Simulation summary

amorphous InGaZnO₄, O atom (bonded to 1 In, 1 Ga and 1 Zn; 1.73 Å from the defect) at an O vacancy holding two H (charge +2; as one H on metal and a hydroxyl; the missing O was bonded to 2 In, 1 Ga and 1 Zn; nearest metals In at 2.0 Å, Zn at 2.1 Å, Ga at 2.3 Å, In at 2.8 Å and Zn at 3.2 Å) by DFT (r2SCAN) (remark: such values missed their lab check; a learned potential made the glass; the sign means little, as η is near 1) => C_Q (e²qQ/h) of ¹⁷O 3.97 MHz, asymmetry η_Q of the quadrupole coupling tensor 0.97
Si-doped tetragonal Hf₀.₅Zr₀.₅O₂ (P42/nmc) with 6.25% of the cation sites substituted, clamped to the polar phase's (111) plane at -2% biaxial strain, in its own lowest orientation, one quasi-random Hf15Zr15Si2O64 cell by r2SCAN+rVV10 (remark: this method missed its lab check; the tetragonal cell is distorted, and is tetragonal only on average) => energy difference from the polar Pca2_1 film, E − E_film(Pca2_1) -63.2 meV per formula unit